First-principles data

Q: What does PBEsol give for CuV2O6 (P-1) (-0.75% biaxial strain in the (010) plane) (remark: doubtful)?
A: The calculated bandgap is 0.4 eV.